DFT results

reaction Ni(EtCp)2(g) + 2 SiH3N(CH3)2(g) → NiSi2(s) + 2 cyclo[C(CCH2)CHCHCHCH](g) + 2 CH3NCH2(g) + 7 H2(g) by ωB97M(2) with measured sublimation enthalpies and rev-vdW-DF2's formation energy of the solid (remark: the same calculation in ωB97M-V missed its lab check) => reaction enthalpy at 298 K 7.60 eV
reaction Co(EtCp)2(g) + 2 SiH2Cl2(g) → CoSi2(s) + 2 cyclo[C(CHCH3)CHCHCHCH](g) + H2(g) + 4 HCl(g) by ωB97M(2) with measured sublimation enthalpies and rev-vdW-DF2's formation energy of the solid (remark: the same calculation in ωB97M-V missed its lab check) => reaction enthalpy at 298 K 4.70 eV